crystal; symmetry; system; functional; phonon thermal conductivity along the c axis at 300 K from r2SCAN Boltzmann transport calculations [W/m-K]
ordered Ge0.5Si0.5O2; P3121, no. 152; temperature: 300; r²SCAN; 9.49